cubic YPd₂ [Fd3̄m] | HSE | formation energy per atom: -0.95 eV/atom
Ca2LaAg2In7 [R-3m] | HSE (remark: doubtful: it includes the strain energy of another functional's geometry) | formation energy per atom: -0.38 eV/atom
trigonal Zr₃Pt₂NiSi₃ [P3m1] | WC (remark: doubtful: it includes the strain energy of another functional's geometry) | formation energy per atom: -0.98 eV/atom
tetragonal BeSnGe₂As₄ [I4̄2m] | optPBE-vdW | formation energy per atom: 0.03 eV/atom